Computed values

| crystal | symmetry | functional | density [g/cm³] | energy above competing phases [meV/atom] | cohesive energy [eV/atom] |
|---|---|---|---|---|---|
| Ba2ZnO2Cl2 | I4/mmm, no. 139 | DFT-r2SCAN | 5.16 | 34 | 4.52 |